ordered Ga0.5Al0.5N (space group Pna21), (010) facet, 15.7 Å thin film | r2SCAN | E_vac − E_VBM: 6.09 eV
PbCO2Cl (space group C2/m), (110) surface, 16.6 Å film | PBEsol | E_vac − E_VBM: 6.42 eV
InAl2P2As (space group I-4m2), (100) facet, 8.0 Å thin film | PBEsol | E_vac − E_VBM: 5.41 eV
RbLaSe2 (space group R-3m), (11-20) surface, 13.2 Å film | r²SCAN+D3(BJ) | E_vac − E_VBM: 4.44 eV
NaPbIrH6 (space group F-43m), (110) facet, 5.2 Å thin film | optB88-vdW | E_vac − E_VBM: 5.02 eV
Ti2Te3 (space group C2/m), (010) facet, 3.7 Å thin film | TM | E_vac − E_VBM: 4.79 eV
BiSb5Se6Te3 (space group Cm), 2D slab, 2 layers thick | LDA | E_vac − E_VBM: 5.54 eV
α-HGaO2 (space group Pnma), (010) facet, 7.4 Å thin film | HSE06 | E_vac − E_VBM: 7.72 eV
Ag2HfCl6, neutral Va_Cl center in a sheet, supercell of 36 atoms | r2SCAN | E_vac − E_VBM: 5.29 eV
LiO (space group Pnma), (110) surface, 7.9 Å film | PBEsol | E_vac − E_VBM: 4.50 eV
Cd2SnO4 (space group C2/m), (100) surface, 10.0 Å film | HSE06 | E_vac − E_VBM: 6.73 eV
CsHS2O7 (space group P-1), (010) facet, 7.6 Å thin film | HSE06 | E_vac − E_VBM: 8.99 eV
ordered Ga0.5In0.5As (space group Pmc21), (110) facet, 3.6 Å thin film | PBEsol | E_vac − E_VBM: 5.21 eV
Mg2ZnN2 (space group I4/mmm), (110) facet, 6.6 Å thin film | HSE06 | E_vac − E_VBM: 4.93 eV
NaLi2LaP2 (space group P-3m1), (11-20) facet, 10.7 Å thin film | optB88-vdW | E_vac − E_VBM: 3.75 eV
AgInHfS3 (space group Cmcm), (110) facet, 10.5 Å thin film | r2SCAN | E_vac − E_VBM: 5.38 eV
NaRhS2 (space group P-3m1), (10-10) facet, 9.3 Å thin film | HSE12s | E_vac − E_VBM: 5.66 eV
CaHgBr2 (space group R-3m), (11-20) facet, 4.1 Å thin film | HSE06 | E_vac − E_VBM: 6.02 eV
trirutile Ta2VO6, (100) facet, 9.5 Å thin film | HSE06 (remark: not the ground state) | E_vac − E_VBM: 6.09 eV
KScSeTe (space group R3m), (11-20) surface, 4.1 Å film | HSE06 | E_vac − E_VBM: 5.52 eV
LuYO4, thin (010)-oriented layer, thickness t ≈ 7 Å (ordered-cell indices), La substitution at the outermost Lu sites | HSE12 | E_vac − E_VBM: 5.23 eV
Mg2C3 (space group C2/m), (100) facet, 18.6 Å thin film | mBEEF | E_vac − E_VBM: 4.21 eV
Sr2Sn (space group Pnma), (001) facet, 15.0 Å thin film | HSE06 | E_vac − E_VBM: 2.65 eV
CsRbLa2O4 (space group P-6m2), (11-20) surface, 3.7 Å film | LDA | E_vac − E_VBM: 3.23 eV
CuHgInTe3 (space group Cm), (010) facet, 6.7 Å thin film | HSE06 | E_vac − E_VBM: 5.26 eV
Pb2Cd2S3Te (space group Cm), (010) surface, 10.2 Å film | GAM | E_vac − E_VBM: 4.78 eV
Tl2HgBr4 (space group C2/m), (001) facet, 7.4 Å thin film | HSE06 | E_vac − E_VBM: 6.38 eV
ordered In0.8Ga0.2P (space group I-4), (100) facet, 9.1 Å thin film | HSE03 | E_vac − E_VBM: 4.75 eV
ordered In0.5Ga0.5P0.5As0.5 (space group Pmm2), (010) facet, 18.3 Å thin film | PBEsol | E_vac − E_VBM: 4.86 eV
YScN2 (space group R-3m), (10-10) surface, 6.7 Å film | TASK | E_vac − E_VBM: 1.94 eV
BiSbTe2Se, 2D slab | HSE06@PBE | E_vac − E_VBM: 5.55 eV
SnTeS4 (space group Pmn21), 2D slab, 3 layers thick | TASK | E_vac − E_VBM: 6.09 eV